Task: estimate the r2SCAN meta-GGA result for a free-standing 1.03 nm diameter [110] nanowire of Ag in Fm-3m (14 atoms per repeat).
Answer: density of states at the Fermi level 0.246 states/(eV atom)

Task: estimate the r2SCAN meta-GGA result for Hg on Zr's site in monoclinic ZrO2 in P21/c (net spin 0 μB at charge 0 and 1 μB at charge -1, in a metastable form at charge -1) (remark: one charge is never the lowest (negative U); the carrier changes its orbital on the way; one vibration describes it poorly; from an extrapolated curve; such barriers missed their lab check, and real ones can be far lower).
Answer: classical capture barrier from the configuration-coordinate curves (electron capture at charge 0) 0.03 eV

Q: What does r2SCAN+rVV10 give for the reaction HfCl4 → HfCl3* + Cl* at a full inhibitor layer of bis(dimethylamino)dimethylsilane (bound by SiMe2(NMe2)2 → SiC6H17N2* + ½ H2; 1.9 per nm²) on bare Ru(0001) slab (supercell area of 1.57 nm²) (remark: an unconfirmed saddle; the inhibitors move aside, over an unknown barrier)?
A: The Bader charge of the reacting Hf atom at the transition state is 1.99 e and the Bader charge of the reacting Cl atom at the transition state is -0.54 e.

Q: What does r2SCAN meta-GGA give for polar orthorhombic (Pca21) HfO2 with Sn on 18.8% of the cation sites (unstressed, disorder represented by a single Hf26Sn6O64 quasirandom cell) (remark: not checked against measurements; uncertain, as one strain is very soft)?
A: The Hill bulk modulus is 134 GPa and the Hill shear modulus is 97 GPa.

Q: What does ωB97M-V/SMD//B3LYP-D4 give for the aqueous reaction SiH(NH2)2(NHSiH3) + H3PO4 → SiH3(NH2) + P(O)(OH)2(OSiH(NH2)2) (undissociated molecules at 1 mol/L in pure water, no explicit solvent) (remark: checked against only a few measurements)?
A: The Gibbs energy of reaction at 25 °C is -59.0 kJ/mol and the electronic energy of reaction is -69.5 kJ/mol.

Q: What does r2SCAN meta-GGA give for the antiphase boundary with (110) as its boundary plane in cubic SiC in F-43m (offset in-plane from the ideal structure, fixed normal stress giving 3% elongation along the normal, incl. work against it)?
A: The expansion normal to the fault is 0.106 Å.

Q: What does DD-PBE0 on HSE06 geometries give for a zinc atom occupying a silicon lattice site (ZnSi) in sinoite (Si2N2O) (charge +1, spin 3/2, about C1 symmetry, nucleus: O with 2 Si at 1.61 to 1.64 Å, 3.57 Å from the atom with the most spin) (remark: not fully relaxed)?
A: The isotropic ¹⁷O hyperfine coupling a is -5.12 MHz, the axial ¹⁷O hyperfine coupling b (A∥ = a + 2b) is -1.45 MHz, the quadrupole coupling eQVzz/h of ¹⁷O is -5.15 MHz and the net spin on the atom (in its Voronoi cell) is 0.024 electrons.

Task: estimate the DFT (PBEsol) result for the band of the N-H stretch of hydrogen-bonded NH bonded to two Si (the lower in wavenumber of 2 such; one mode per cell) at the reacting site after the step N-H* + SiMe3Cl → N-SiMe2Cl* + CH4 on β-Si3N4(0001) with 6.0 NH2 and 6.0 NH per nm² (1.5 nm² cell) (remark: the product may have lower forms).
Answer: mean length of the stretching bonds 1.052 Å

Task: estimate the r2SCAN-D4//ωB97X-D3(BJ) result for the gas-phase ion-pair formation e⁻ + TeF4 → TeF3⁺ + F⁻ + e⁻ (remark: not checked against measurements).
Answer: thermochemical threshold energy at 0 K 9.60 eV

Q: What does rev-vdW-DF2 with spin-orbit coupling give for a 5-layer stack of MoS2 in AbA CaC AbA BcB CbC stacking (stacking listed bottom to top, anions in uppercase) (remark: not checked against measurements)?
A: The mean electrostatic potential at layer 2's atoms minus layer 1's (from the bottom) is 70.0 mV, the mean electrostatic potential at layer 3's atoms minus layer 2's (from the bottom) is -61.7 mV, the mean electrostatic potential at layer 4's atoms minus layer 3's (from the bottom) is -63.3 mV and the mean electrostatic potential at layer 5's atoms minus layer 4's (from the bottom) is -10.3 mV.

Q: What does r2SCAN+rVV10 give for orthorhombic Pca2₁ HfO2 with Si on 12.5% of cation sites, the dopants ordered in consecutive neighbouring cation planes perpendicular to the polar phase's a axis (supercell of Hf28Si4O64, σij = 0 for all components)?
A: The effective coordination number of Si is 5.1, the mean bond length of Si is 1.775 Å, the effective coordination number of Hf is 6.6, the mean bond length of Hf is 2.122 Å, the effective coordination number of O is 2.9 and the mean bond length of O is 2.042 Å.

Task: estimate the r2SCAN+rVV10 result for MoO2Cl2 adsorbed on a full inhibitor layer of acetylacetone (enol) (bound by Hacac → C5H7O2* + ½ H2; 3.4 per nm²), less one molecule per cell, on bare TiN(100) surface (supercell area of 1.78 nm²) (remark: it binds more strongly between the inhibitors; the adsorbed precursor is ionized, so this holds only at about one per cell).
Answer: shortest distance from the molecule's Cl to an inhibitor's H 2.69 Å, height of the precursor's Mo above the undisturbed layer's top heavy atom 1.7 Å and net Bader charge of the adsorbed molecule -0.71 e

Task: estimate the r2SCAN meta-GGA result for a free-standing 1.07 nm thick (100) film of Cu in Fm-3m (6 atomic layers, with 7.8 H atoms/nm² adsorbed in an ordered layer on the top face, 300 K, current along [011], by projection on atomic spheres).
Answer: share of the ballistic conductance (layer 6 from the top) 15.4 %

Q: What does HSE06 hybrid DFT give for cubic InCu4Sc in F-43m (r2SCAN-optimized geometry)?
A: The product ρλ of resistivity and mean free path (constant mean free path) is 149 ×10⁻¹⁶ Ω m².

Task: estimate the r2SCAN-D4//PBE0-D3(BJ) result for the gas-phase reaction InH2Me → InH + CH4 (remark: not checked against measurements).
Answer: reaction enthalpy at 298 K -17.4 kJ/mol

Task: estimate the r2SCAN+rVV10 result for Cr on In's site in zinc-blende InP in F-43m.
Answer: distance from the Cr atom to its nearest neighbour, P (charge +1) 2.34 Å, displacement of the Cr atom from the lattice site (charge +1) 0.06 Å, distance from the Cr atom to its nearest neighbour, P (charge 0) 2.37 Å, displacement of the Cr atom from the lattice site (charge 0) 0.04 Å, distance from the Cr atom to its nearest neighbour, P (charge -1) 2.39 Å and displacement of the Cr atom from the lattice site (charge -1) 0.03 Å

Q: What does scalar-relativistic LDA give for an isolated system of one neutral strontium atom and one neutral tin atom (different orbitals for different spins, lowest state found) (remark: unlike r2SCAN's)?
A: The net number of unpaired spins (0.7 Å apart) is 0.00.

Task: estimate the r2SCAN-D4//ωB97X-D3(BJ) result for gaseous HfCp(OH)3 (name: (cyclopentadienyl)trihydroxohafnium) (remark: not checked against measurements; the ion is at best metastable).
Answer: adiabatic electron affinity -0.66 eV and anion vertical detachment energy 1.15 eV

Q: What does ωB97X-D3(BJ) give for gaseous SnCl4(OH2)⁺ (doublet, cation of: aquatetrachlorotin)?
A: The largest Cl-Sn-O angle is 155 degrees.

Q: What does r2SCAN meta-GGA give for (Zn, Ti)-codoped w-AlN with Zn on 8.33% and Ti on 8.33% of cation sites ((0001) film, equibiaxial strain +1%, one SQS realization (Al40Zn4Ti4N48), single polarization domain) (remark: not checked against measurements)?
A: The elastic constant C11 is 356 GPa, the elastic constant C12 is 129 GPa, the elastic constant C13 is 112 GPa, the elastic constant C33 is 304 GPa and the elastic constant C44 is 114 GPa.

Task: estimate the r2SCAN+rVV10 with PBEsol's Born charges and ε∞ result for perovskite CaTiO3 with 1 Ta for Ti and 1 N for O in 8 formula units (lowest arrangement found, stress-free, space group P1, pseudocubic axes a ≤ b ≤ c, single domain at 0 K and fixed strain) (remark: this method missed its lab check; functionals disagree on how polar it is; the cell is polar, so this may be a frozen ferroelectric's response; r2SCAN+rVV10 overestimates undoped CaTiO3's permittivity).
Answer: lowest principal static permittivity 134, middle principal static permittivity 227 and highest principal static permittivity 265

Q: What does transition-state theory on rev-vdW-DF2//r2SCAN+rVV10 give for the reaction O-[C3H9Si]* + RuCpEt(CO)2 → O-Ru(C5H5)(CO)2* + [C3H9Si]Et (RuCpEt(CO)2 = dicarbonyl(cyclopentadienyl)(ethyl)ruthenium) at a full inhibitor layer of (dimethylamino)trimethylsilane (bound by SiMe3(NMe2) + H* → SiC3H9* + C2H7N; 0.7 per nm²) on methylated amorphous SiO2 (a model of SiOCH), with 2.8 Si-CH3 and 1.4 OH per nm² (1.45 nm² cell, gas at 10 Pa) (remark: not checked against measurements; a higher saddle may lie on the way; a spectator ligand has slipped on or left its metal; one patch of a glass that a learned potential made; the slab may have a lower form; with estimated vibrations)?
A: The log10 of the net rate per site in s⁻¹, ignoring competing reactions (150 °C) is -38.5, the log10 of the net rate per site in s⁻¹, ignoring competing reactions (250 °C) is -31.4 and the log10 of the net rate per site in s⁻¹, ignoring competing reactions (350 °C) is -26.6.

Q: What does rev-vdW-DF2 on r2SCAN+rVV10 geometries give for single cesium atom on free-standing graphene with a four-atom vacancy centred on one C with its three neighbours, its 6 edge atoms each bonded to one H (remark: not checked against measurements)?
A: The barrier to pass through the sheet from where it lands is 2.99 eV.

Task: estimate the r2SCAN+rVV10 on rescaled rev-vdW-DF2 geometries result for Cu in place of one Si atom in the top plane of the Mo/Si-terminated tetragonal MoSi2(110) surface (remark: the same calculation in rev-vdW-DF2 missed its lab check on pure metals; reference state: run without spin, though it may be magnetic).
Answer: segregation energy (from the like site 4.5 Å deep, negative if this site is favored) -1.29 eV

Task: estimate the r2SCAN meta-GGA result for a Zn atom (bonded to 4 O at 1.92 to 2.12 Å) in underdense amorphous InGaZnO4 of density 5.24 g/cm³ (quenched, defect-free, sample ID 8) (remark: such values missed their lab check; a learned potential made the glass).
Answer: quadrupole coupling C_Q of ⁶⁷Zn 36.7 MHz and field-gradient asymmetry η 0.14

Q: What does r2SCAN+rVV10 give for a rutile cell of 8 TiO2 formula units with 1 O replaced with N and 1 H inserted interstitially (minimum-energy configuration among those examined, no residual stress, sp. gr. Cm) (remark: not checked against measurements)?
A: The mean bond length of Ti is 1.958 Å, the shortest bond of Ti is 1.877 Å, the effective coordination number of Ti is 5.9, the largest displacement of Ti from its ideal site is 0.17 Å, the largest displacement of O from its ideal site is 0.11 Å and the largest displacement of N from its ideal site is 0.20 Å.

Task: estimate the PBE0-D3(BJ)//ωB97X-D3(BJ) result for the gas-phase dissociative electron attachment e⁻ + In(CH2tBu)Cl2 → InCl2 + CH2tBu⁻ (remark: not checked against measurements).
Answer: thermochemical threshold energy at 0 K 2.58 eV

Q: What does r2SCAN + dilute-defect thermodynamics give for a vanadium-on-aluminum antisite defect in tetragonal VAl3 in I4/mmm (D022, mult. 4, site sym. -4m2) (remark: not checked against measurements; uses lower magnetic states in which it wasn't relaxed)?
A: The effective (Arrhenius) formation energy at 300 °C (stoichiometric crystal) is 1.65 eV, the effective (Arrhenius) formation energy at 300 °C (0.2 at.% excess Al) is 3.47 eV and the effective (Arrhenius) formation energy at 300 °C (0.2 at.% excess V) is 0.28 eV.

Q: What does r2SCAN meta-GGA give for Os on Ir's site at the intrinsic stacking fault on (111) in Ir in Fm-3m?
A: The Bader charge of Os (on the site nearest the fault plane) is 0.33 e, the distance from Os to its nearest atom (on the site nearest the fault plane) is 2.697 Å, the Bader charge of Os (far from the fault) is 0.34 e, the distance from Os to its nearest atom (far from the fault) is 2.704 Å and the relaxation volume (far from the fault) is -0.2 Å³.

Q: What does r2SCAN-D4//ωB97X-D3(BJ) give for the gas-phase dissociation N2 → N + N (parent molecule: nitrogen) (remark: not checked against measurements)?
A: The bond dissociation energy at 0 K is 9.37 eV.

Task: estimate the r2SCAN meta-GGA result for S substituting for Mo at the coincidence interface of tetragonal MoSi2(110) with bcc Ta(110) (1 solute per 1.06 nm², 3:7 surface unit cell match, twist angle 24.7°, Ta strain 1.4% and -3.1%) (remark: this method missed its lab check; an idealized interface, with no sites tried inside the Ta; the conductor would break within itself first).
Answer: Rice-Wang change in the work of separation per solute atom (negative if embrittling) (solute on the MoSi2 fracture surface) -3.54 eV and change in the work of separation per area (solute on the MoSi2 fracture surface) -0.53 J/m²

Task: estimate the B2GP-PLYP-D3(BJ)//ωB97X-D3(BJ) result for gaseous SnMe3(Me-amd) (name: (N,N'-dimethylacetamidinato)trimethyltin) (remark: not checked against measurements; the ion is at best metastable).
Answer: adiabatic electron affinity (the anion is rearranged) -0.44 eV and anion vertical detachment energy (the anion is rearranged) 1.44 eV